Q: What does HSE06 give for the Zn_{Ga}–Zn_{Ga} complex in wurtzite gallium(III) nitride (charge -1, spin 1/2, about Cs symmetry, nucleus: Ga with 4 N at 1.92 to 1.96 Å, 3.69 Å from the atom with the most spin, mean of 2 alike) (remark: the isotropic part lacks core polarization)?
A: The ⁶⁹Ga principal hyperfine coupling constant (smallest in magnitude) is -17.6 MHz, the middle principal value of A(⁶⁹Ga) by magnitude is -18.6 MHz and the principal value of A(⁶⁹Ga) with the greatest magnitude is -19.0 MHz.

Q: What does HSE06 give for the K_{Ga} defect in beta-gallium(III) oxide (charge -1, spin 1/2, on the Ga site with 6 O at a mean 2.00 Å, about C1 symmetry, nucleus: Ga with 4 O at 1.83 to 1.85 Å, 2.91 Å from the atom with the most spin) (remark: this charge is never the stable one; the isotropic part lacks core polarization)?
A: The ⁶⁹Ga principal hyperfine coupling constant (smallest in magnitude) is -12.6 MHz, the middle principal value of A(⁶⁹Ga) by magnitude is -13.5 MHz and the principal value of A(⁶⁹Ga) with the greatest magnitude is -14.3 MHz.